{"formula": "Al solute at the Σ3 (111)[1-10] STGB in fcc Ir", "case": "0.77 nm² per solute atom", "xc": "r2SCAN meta-GGA", "remark": "not checked against measurements", "energy change on moving the solute from a substitutional site in bulk Ir to the free-surface site where cleavage leaves it [eV]": -0.33}